Calculated properties

| Crystal | Symmetry | System | Method | Remark | Si dopant offset from the lattice site at q = +4 [Å] |
|---|---|---|---|---|---|
| wurtzite InN | P63mc | Si on N's site | DD-RSH-CAM | this charge state isn't settled | 2.50 |